Computed values

1. (010)-oriented AgCdInS$_{3}$ surface [Cm], terminated by AgCdInS$_{3}$ over AgCdInS$_{3}$, from the bulk band edges: HSE EA 4.83 eV
2. (112)-oriented La$_{2}$Au$_{4}$GeSi$_{3}$ surface [P$\bar{4}$m2], terminated by AuSi over La$_{2}$Au$_{2}$GeSi: r²SCAN work function 3.98 eV
3. PdSe [P4$_{2}$/mbc], lithium interstitial (Li$_{i}$): DD-RSH-CAM E(+1/0) - E$_{VBM}$ 0.83 eV, E$_{CBM}$ - E(+1/0) 0.01 eV
4. In4Te3Se [P2/c]: r²SCAN+rVV10 formation energy from the elements -0.42 eV atom⁻¹